(110)-oriented Fe₅CoB₂ surface (Pmmn)
functional: r²SCAN
surface energy σ: 2.50 J/m^2

(0001)-oriented Ag₂Ti₄O₉ surface (P-3c1)
functional: r²SCAN
remark: may be polar
surface energy σ: 1.75 J/m^2

LiMg2Ga4 (I4/mmm), (001) surface
functional: r²SCAN
surface energy σ: 0.73 J/m^2

NdAc3Be4O10 (P1), (112) surface
functional: r²SCAN
surface energy σ: 1.27 J/m^2

(111)-oriented vacancy-ordered double perovskite Cs₂TeBr₆ surface
functional: r2SCAN+rVV10
surface energy σ: 0.15 J/m^2

(110)-oriented BPH₄ surface (P2₁2₁2₁)
functional: r2SCAN+rVV10
surface energy σ: 0.10 J/m^2

BaSn7S8 (Cm), (110) surface
functional: r2SCAN+rVV10
surface energy σ: 0.45 J/m^2

(041)-oriented Mg₂PbN surface (Cmcm)
functional: r²SCAN
remark: perhaps lowered by a distortion
surface energy σ: 0.64 J/m^2

Cs2HgPdF6 (Fm-3m), (210) surface, another cut
functional: r²SCAN
remark: perhaps lowered by a distortion
surface energy σ: 0.51 J/m^2

(013)-oriented AsSF surface (P2₁2₁2₁)
functional: r2SCAN+rVV10
surface energy σ: 0.28 J/m^2

(010)-oriented CoAsS surface (Pbca), ISPIN = 1
functional: r²SCAN
surface energy σ: 1.08 J/m^2

(111)-oriented MnCo₂As surface (Fm-3m)
functional: r²SCAN
surface energy σ: 1.80 J/m^2

(10-3)-oriented ZnGaGeN₃ surface (P2₁)
functional: r²SCAN
remark: may be polar
surface energy σ: 1.80 J/m^2

(110)-oriented La₃VO₇ surface (Cm)
functional: r²SCAN
remark: may be polar
surface energy σ: 0.87 J/m^2

CaPo (P63/mmc), (11-24) surface
functional: r²SCAN
surface energy σ: 0.49 J/m^2

BeGeP2 (I-42d), (001) surface
functional: r²SCAN
surface energy σ: 1.25 J/m^2

(311)-oriented NiO₂ surface (Fd-3m), ISPIN = 1
functional: r2SCAN+U
surface energy σ: 1.82 J/m^2

Fe3Pt (Immm), (101) surface
functional: r²SCAN
surface energy σ: 2.20 J/m^2

(10-12)-oriented TaNbB₄ surface (P6/mmm)
functional: r²SCAN
surface energy σ: 1.74 J/m^2

(01-15)-oriented CsRbCd₂Br₆ surface (R32)
functional: r2SCAN+rVV10
surface energy σ: 0.27 J/m^2

(10-11)-oriented TaNb₆Al surface (R-3m)
functional: r²SCAN
surface energy σ: 2.27 J/m^2

(010)-oriented TaSe₅ surface (Cmcm)
functional: r2SCAN+rVV10
surface energy σ: 0.15 J/m^2

(012)-oriented Zn₂HfTiN₄ surface (Pc)
functional: r²SCAN
surface energy σ: 1.80 J/m^2

(051)-oriented Bi₂As surface (Imma)
functional: r2SCAN+rVV10
surface energy σ: 0.25 J/m^2

(310)-oriented Na₁₂MgZn₁₂In₄Ge₁₆ surface (I-43m)
functional: r²SCAN
remark: perhaps lowered by a distortion
surface energy σ: 0.34 J/m^2

Ni2Be6Si (I41/amd), (107) surface, no spin
functional: r²SCAN
surface energy σ: 2.14 J/m^2

(10-14)-oriented Ba₁₃La₂Ti₁₆O₄₈ surface (R3m)
functional: r²SCAN
surface energy σ: 1.32 J/m^2

(131)-oriented ErWB₄ surface (Cmmm)
functional: r²SCAN
surface energy σ: 2.53 J/m^2

(10-10)-oriented CsBaSb surface (P-62m)
functional: r²SCAN
surface energy σ: 0.37 J/m^2

(110)-oriented Bi₂O₃ surface (Iba2)
functional: r2SCAN+rVV10
surface energy σ: 0.37 J/m^2

(111)-oriented Sc₃SnN surface (Pm-3m)
functional: PBEsol
surface energy σ: 1.65 J/m^2

(111)-oriented Ba₄Ta₆O₁₉ surface (I23)
functional: r²SCAN
surface energy σ: 1.01 J/m^2